Crystal & Space group & Theory & Result \\
\hline
Ba$_{3}$Lu$_{4}$O$_{9}$ & R32, No. 155 & r2SCAN & density 8.06 g/cm³; energy above competing phases 8 meV/atom; cohesive energy 6.54 eV/atom \\
Sr2Cr(BO3)2 & C2/m & r2SCAN+rVV10 & density 4.07 g/cm³; energy above competing phases 103 meV/atom; cohesive energy 6.20 eV/atom \\
Be$_{7}$Cr$_{4}$Fe & P-3m1, No. 164 & r2SCAN & density 4.60 g/cm³; energy above competing phases 118 meV/atom; cohesive energy 3.89 eV/atom; states at Fermi level 0.34 per eV per atom \\
Co$_{2}$CuInTe$_{4}$ & I-42m, No. 121 & r2SCAN+rVV10 & density 6.06 g/cm³; energy above competing phases 85 meV/atom; cohesive energy 3.50 eV/atom \\
half-Heusler AsCoHf & - & r2SCAN & density 10.81 g/cm³; energy above competing phases -50 meV/atom; cohesive energy 5.47 eV/atom \\
Gd$_{2}$LaPt$_{2}$ & R-3, No. 148 & r2SCAN & density 10.89 g/cm³; energy above competing phases 35 meV/atom; cohesive energy 5.70 eV/atom; states at Fermi level 0.72 per eV per atom \\
BaCl$_{5}$Mn & Pmmm, No. 47 & r2SCAN+U & density 2.56 g/cm³; energy above competing phases 61 meV/atom \\
rubidium ferrite & Pna2$_{1}$, No. 33 & r2SCAN & density 4.20 g/cm³; energy above competing phases -121 meV/atom; cohesive energy 4.56 eV/atom \\
SmFeC2 & Amm2 & r2SCAN & density 7.30 g/cm³; energy above competing phases 5 meV/atom; states at Fermi level 0.02 per eV per atom \\
Au$_{2}$K & Fd-3m, No. 227 & r2SCAN & density 10.68 g/cm³; energy above competing phases 8 meV/atom; cohesive energy 2.89 eV/atom; states at Fermi level 0.28 per eV per atom \\
LuO$_{3}$V & Cc, No. 9 & r2SCAN & density 7.96 g/cm³; cohesive energy 6.72 eV/atom \\
Fe$_{3}$Mn$_{2}$O$_{8}$V & Cm, No. 8 & r2SCAN+U & density 4.90 g/cm³; energy above competing phases 29 meV/atom \\